Simulation summary

Q: What does DFT (r2SCAN) give for triclinic ordered In₂STe₁.₅Se₀.₅ (P1, #1)?
A: The volume is 32.9 Å³/atom.

Task: estimate the PET-MAD-S 1.6 (machine-learned potential) result for BaYCuSe3 (Cmcm) (-3% biaxial strain in the (001) plane).
Answer: energy relative to the unstrained cell 16.68 meV/atom and mean in-plane stress, positive in tension -3.608 GPa

Q: What does HSE06+D3(BJ) give for SbPO2F6 (P-1)?
A: The lowest optical phonon at the zone centre (negative if imaginary) is 32.31 cm⁻¹.

Q: What does LAK give for BaWSe4 (I41/amd)?
A: The calculated smallest direct gap is 1.319 eV.